{"formula": "Cs4CuNi3As4", "sg": "P1", "xc": "DFT-r2SCAN", "density of states within about 0.4 eV of the Fermi level [states/eV per atom]": 0.589, "energy of mixing from CsCuAs and CsNiAs in the C2/m structure [meV/atom]": 1.364}
{"formula": "Y-Pd compound YPd7", "sg": "Fm-3m, no. 225", "case": "Ca replacing Y, 1 out of 4", "xc": "DFT-HSE06", "density of states within about 0.4 eV of the Fermi level [states/eV per atom]": 0.765}
{"formula": "Mn6GeSi", "sg": "Pm-3", "xc": "DFT-PBEsol", "density of states within about 0.4 eV of the Fermi level [states/eV per atom]": 1.431, "spin polarisation near the Fermi level [%]": 28.52, "largest spin moment on one atom [μB]": 0.618}
{"formula": "Mg-Y-Zn compound Mg3YZn3", "sg": "P63/m, no. 176", "xc": "DFT-PBEsol", "density of states within about 0.4 eV of the Fermi level [states/eV per atom]": 0.395}
{"formula": "zirconium gallium carbide Zr2GaC", "sg": "R-3m, no. 166", "xc": "DFT (LDA)", "density of states within about 0.4 eV of the Fermi level [states/eV per atom]": 0.387}
{"formula": "Au-In-Sn compound AuInSn", "sg": "F-43m, no. 216", "case": "Hg replacing In, 1 out of 8", "xc": "SG4", "remark": "doubtful", "density of states within about 0.4 eV of the Fermi level [states/eV per atom]": 0.343}
{"formula": "La-Hf-Ir compound LaHf2Ir2", "sg": "I4/mmm, no. 139", "case": "Pt replacing Ir, doped with 5.56% platinum", "xc": "DFT-PBEsol", "density of states within about 0.4 eV of the Fermi level [states/eV per atom]": 0.777}
{"formula": "Ni3In", "sg": "Pm-3m", "case": "Be substituting for Ni, 1 in 24", "xc": "r²SCAN+rVV10", "density of states within about 0.4 eV of the Fermi level [states/eV per atom]": 0.744, "spin polarisation near the Fermi level [%]": -44.37, "net spin moment of the cell [μB]": 5.563, "largest spin moment on one atom [μB]": 0.388}
{"formula": "titanium hafnium niobium carbide Ti2HfNb2C5", "sg": "R3m, no. 160", "xc": "HSE12", "density of states within about 0.4 eV of the Fermi level [states/eV per atom]": 0.184}
{"formula": "aluminum zirconium carbide Al4Zr2C5", "sg": "R-3m, no. 166", "case": "N replacing C (next to 5 Al), 1 out of 15", "xc": "DFT-PBEsol", "density of states within about 0.4 eV of the Fermi level [states/eV per atom]": 0.115}
{"formula": "barium magnesium germanide Ba2Mg6Ge3", "sg": "P31m, no. 157", "case": "Sn replacing Ge, 1 out of 9", "xc": "PBEsol+D3", "density of states within about 0.4 eV of the Fermi level [states/eV per atom]": 0.391}
{"formula": "zirconium gallium nitride Zr2GaN", "sg": "P63/mmc, no. 194", "case": "neutral Ga self-interstitial, supercell size: 32 atoms", "xc": "DFT-PBEsol", "density of states within about 0.4 eV of the Fermi level [states/eV per atom]": 0.373}
{"formula": "Ta5Nb6Pd", "sg": "Immm", "case": "neutral Ta vacancy (site 2 of 3), 24-atom cell", "xc": "SG4", "density of states within about 0.4 eV of the Fermi level [states/eV per atom]": 1.072}
{"formula": "Sn2GeSi", "sg": "Ama2, no. 40", "case": "neutral Ge vacancy, supercell size: 32 atoms", "xc": "DFT-HSE06", "density of states within about 0.4 eV of the Fermi level [states/eV per atom]": 0.132}
{"formula": "Pd3Pt2NiGe3", "sg": "Pm", "xc": "TM", "density of states within about 0.4 eV of the Fermi level [states/eV per atom]": 0.270}
{"formula": "Zr-Ga-Co compound Zr8GaCo3", "sg": "P422, no. 89", "xc": "DFT (LDA)", "density of states within about 0.4 eV of the Fermi level [states/eV per atom]": 1.291}
{"formula": "Fe3ZnC", "sg": "Pm-3m", "case": "neutral C vacancy, 35-atom cell", "xc": "DFT-r2SCAN", "density of states within about 0.4 eV of the Fermi level [states/eV per atom]": 0.667, "spin polarisation near the Fermi level [%]": -52.20, "net spin moment of the cell [μB]": 51.69, "largest spin moment on one atom [μB]": 2.585}
{"formula": "Ba-Sr-Cu compound Ba2Sr2Cu", "sg": "P4/mmm, no. 123", "case": "neutral Sr-on-Ba antisite defect (14-fold site), supercell size: 30 atoms", "xc": "DFT-r2SCAN", "density of states within about 0.4 eV of the Fermi level [states/eV per atom]": 1.054}
{"formula": "cesium molybdenum arsenide Cs2Mo3As3", "sg": "P-6m2, no. 187", "xc": "DFT-HSE06", "density of states within about 0.4 eV of the Fermi level [states/eV per atom]": 0.323}
{"formula": "InB2P2As", "sg": "P3m1, no. 156", "xc": "DFT-HSE06", "density of states within about 0.4 eV of the Fermi level [states/eV per atom]": 0.062}
{"formula": "calcium platinum silicide CaPt4Si2", "sg": "P42/mnm, no. 136", "case": "neutral Si self-interstitial, supercell size: 28 atoms", "xc": "OFR2", "density of states within about 0.4 eV of the Fermi level [states/eV per atom]": 0.354}
{"formula": "Ca-Rh-Zn compound Ca3RhZn3", "sg": "P-1, no. 2", "case": "neutral Zn vacancy (7-fold site), supercell size: 28 atoms", "xc": "DFT-HSE06", "density of states within about 0.4 eV of the Fermi level [states/eV per atom]": 0.481}
{"formula": "La2Pd4AgSb3", "sg": "P-4m2", "case": "neutral Sb vacancy (5-fold site), 30-atom cell", "xc": "DFT-HSE06", "density of states within about 0.4 eV of the Fermi level [states/eV per atom]": 0.347}
{"formula": "HfZr3N4", "sg": "P4/mmm", "case": "P substituting for N (next to 6 Zr), 1 in 16", "xc": "DFT-HSE06", "density of states within about 0.4 eV of the Fermi level [states/eV per atom]": 0.289}
{"formula": "calcium platinum palladium silicide Ca2Pt3PdSi4", "sg": "C222, no. 21", "case": "neutral Pt self-interstitial, supercell size: 30 atoms", "xc": "TPSS", "density of states within about 0.4 eV of the Fermi level [states/eV per atom]": 0.413}
{"formula": "scandium zirconium nitride Sc5ZrN6", "sg": "C2/m, no. 12", "xc": "HSE03", "density of states within about 0.4 eV of the Fermi level [states/eV per atom]": 0.114}
{"formula": "YRh2B2C", "sg": "Fmmm, no. 69", "xc": "MGGAC", "density of states within about 0.4 eV of the Fermi level [states/eV per atom]": 0.322}
{"formula": "τ-manganese aluminum", "sg": "P4/mmm, no. 123", "case": "W replacing Mn, 1 out of 16", "xc": "DFT-r2SCAN", "density of states within about 0.4 eV of the Fermi level [states/eV per atom]": 0.538, "spin polarisation near the Fermi level [%]": -31.75, "net spin moment of the cell [μB]": 41.95, "largest spin moment on one atom [μB]": 2.998}
{"formula": "vanadium gallium nitride V3GaN", "sg": "Cmcm, no. 63", "xc": "r²SCAN+D3(BJ)", "density of states within about 0.4 eV of the Fermi level [states/eV per atom]": 0.686}
{"formula": "Ca-Au-In-Al compound Ca2Au4InAl3", "sg": "P-4m2, no. 115", "xc": "r²SCAN+SOC", "density of states within about 0.4 eV of the Fermi level [states/eV per atom]": 0.390}
{"formula": "copper indium tin antimonide Cu4In2SnSb", "sg": "Pm, no. 6", "xc": "vdW-DF-cx", "density of states within about 0.4 eV of the Fermi level [states/eV per atom]": 0.335}
{"formula": "InGaPSb", "sg": "P3m1, no. 156", "case": "Si replacing P, doped with 25% silicon", "xc": "DFT-PBEsol", "density of states within about 0.4 eV of the Fermi level [states/eV per atom]": 0.166}